First-principles data

Task: estimate the DFT (r2SCAN) result for C replacing Ge (CGe) in ordered Sn₀.₁₂₅Ge₀.₁₂₅Si₀.₇₅ (Amm2) (site fraction 1/4).
Answer: unit cell dimension a 3.904 Å, unit-cell edge length b 7.862 Å, unit-cell parameter c 11.06 Å, average nearest-neighbor distance at the 4-coordinate dopant site 2.034 Å and relative change in volume per atom -3.919 %